Simulation summary

amorphous InGaZnO4 with 6.9 OH per nm², surface Zn atom (bonded to 5 O; 1.3 Å below the adsorbate-free surface's top heavy atom) beside the adsorbed product of the step O-H* + O-GaMe2* → (O)2GaMe* + CH4 (earlier: GaMe3 binds at O-H and loses Me as CH4), coverage 0.86 per nm²; HSE06 ΔSCF on r2SCAN+rVV10 geometries (remark: its lab check passed, but had no case like this; one small patch, and a learned potential made the glass; the surface is metastable, as it has a lower form; the product may have lower forms); zinc 2p3/2 core-electron binding energy shift (ΔCEBE) from the same level in the substrate 0.20 eV